bare W(110), surface W atom (bonded to 10 W, and to C of the adsorbate; level with the adsorbate-free surface's top heavy atom) beside intact adsorbed Ru(EtCp)2, coverage 0.88 per nm² | RPBE ΔSCF on r2SCAN+rVV10 geometries (remark: its lab check passed, but had no case like this; partly dissociated, with a bond stretched by over 18%) | W 4f7/2 binding energy (referenced to the Fermi level, calibrated to one measured line) 31.18 eV | W 4f7/2 chemical shift referenced to the substrate's own W 4f7/2 line -0.21 eV